Task: estimate the DFT-r2SCAN result for orthorhombic BaIrIn2Pb2 (space group #51).
Answer: energy of formation -0.4 eV/atom

Q: What does r2SCAN+rVV10 give for HfSeS (space group F-43m)?
A: The energy of formation is -1.7 eV/atom.

Task: estimate the DFT-r2SCAN result for tetragonal PdAu2 (space group #139).
Answer: energy of formation -0.1 eV/atom

Task: estimate the DFT-r2SCAN result for hexagonal TcBe2 (space group #189).
Answer: energy of formation 0.4 eV/atom

Q: What does r2SCAN+rVV10 give for monoclinic KCuCO3 (space group #11)?
A: The energy of formation is -1.5 eV/atom.

Task: estimate the DFT-r2SCAN result for tetragonal Lu3S4 (space group #139).
Answer: energy of formation -2.2 eV/atom

Q: What does DFT-r2SCAN give for rhombohedral CsNi3AuS2 (space group #166)?
A: The energy of formation is -0.5 eV/atom.

Task: estimate the r2SCAN+rVV10 result for orthorhombic MnSbO4 (space group #65).
Answer: energy of formation -1.9 eV/atom

Task: estimate the r2SCAN+rVV10 result for SrMgZnP2 (space group P3m1).
Answer: energy of formation -1.0 eV/atom

Q: What does DFT-PBE give for orthorhombic Y3Os2Ge3 (space group #63)?
A: The energy of formation is -0.7 eV/atom.

Q: What does DFT-r2SCAN give for hexagonal HfSnB (space group #187)?
A: The energy of formation is -0.6 eV/atom.

Task: estimate the DFT-r2SCAN result for NaTmPb2 (space group P4/mmm).
Answer: energy of formation -0.4 eV/atom

Q: What does DFT-r2SCAN give for tetragonal ZnBeSe2 (space group #122)?
A: The energy of formation is -0.9 eV/atom.

Task: estimate the HSE06+D3 result for monoclinic WO2Cl2 (space group #9).
Answer: energy of formation -1.6 eV/atom
In experiments on WO2Cl2 (phase not stated), the formation enthalpy is -187.2 kcal/mol.

Q: What does r2SCAN+rVV10 give for BaIn2Br4 (space group Pmmn)?
A: The energy of formation is -1.5 eV/atom.

Task: estimate the r2SCAN+rVV10 result for IrAsSe (space group P213).
Answer: energy of formation -0.6 eV/atom